DFT results

At the r2SCAN level, an O atom (of a hydroxyl; neighbours Ga at 1.91 Å (which has 4 O), Ga at 1.94 Å (5 O); H at 0.970 Å; 0.97 Å from the defect) at interstitial H (charge +1; as a hydroxyl; nearest metals Ga at 2.4 Å, Ga at 2.5 Å, Ga at 2.9 Å, Ga at 3.0 Å and Ga at 3.0 Å) in amorphous Ga-Zn oxide (Ga:Zn = 5:1) (remark: not checked against measurements; a learned potential made the glass; without the cell's charged background, about 0.2 eV higher per unit of positive charge; with the core hole its sign may differ) shows an initial-state O 1s binding-energy shift (relative to its element's mean in the defect-free film) of 1.05 eV and an initial-state O 1s binding-energy shift (relative to the same atom without the defect) of 1.27 eV.